Q: What does RPA@r²SCAN give for tetragonal ScSi2 (I41/amd, no. 141)?
A: The E_f is -0.30 eV per atom.

Q: What does HSE06 give for TiNb3P4 (Pmm2)?
A: The E_f is -0.93 eV per atom.

Q: What does WC give for RuAg2Cu3 (P3m1) (remark: doubtful: it includes the strain energy of another functional's geometry)?
A: The E_f is 0.24 eV per atom.

Task: estimate the r2SCAN result for monoclinic GdCoC2 (Cc, no. 9).
Answer: E_f -0.41 eV per atom

Task: estimate the HSE06 result for orthorhombic SrCaMgPAs (Cmc21, no. 36).
Answer: E_f -1.20 eV per atom

Q: What does r²SCAN+rVV10 give for monoclinic MnNb2Se6 (C2/m, no. 12) (remark: not the ground state)?
A: The E_f is -0.85 eV per atom.

Q: What does r2SCAN give for Ti4Pd4AgAu3 (Imm2) (remark: doubtful: it includes the strain energy of another functional's geometry)?
A: The E_f is -0.56 eV per atom.

Task: estimate the rSCAN result for monoclinic CsInSe2 (C2/c, no. 15) (remark: doubtful: it includes the strain energy of another functional's geometry).
Answer: E_f -1.09 eV per atom

Q: What does PBEsol give for cubic BaBiO3 (Pm-3m, no. 221)?
A: The E_f is -1.87 eV per atom.

Task: estimate the r2SCAN result for orthorhombic Bi2MoO6 (Aea2, no. 41) (remark: doubtful: it includes the strain energy of another functional's geometry).
Answer: E_f -1.78 eV per atom

Q: What does PET-OMat-S (machine-learned potential) give for trigonal Pt7Pd2 (P-31m, no. 162)?
A: The E_f is -0.02 eV per atom.

Task: estimate the r2SCAN result for monoclinic Ga3Al2N3As2 (Cm, no. 8).
Answer: E_f -0.56 eV per atom

Task: estimate the PET-OMat-S (machine-learned potential) result for rhombohedral MgNb2Pt4Zn (R-3m, no. 166).
Answer: E_f -0.52 eV per atom

Q: What does SOGGA give for monoclinic MnMoSe3Te (Pm, no. 6) (remark: doubtful: it includes the strain energy of another functional's geometry)?
A: The E_f is -0.40 eV per atom.

Q: What does HSE06 give for ZnLi2SiTe4 (I-42m) (remark: doubtful: it includes the strain energy of another functional's geometry)?
A: The E_f is -0.62 eV per atom.

Q: What does PBEsol give for tetragonal CoCu3Al4 (P4/mmm, no. 123)?
A: The E_f is -0.30 eV per atom.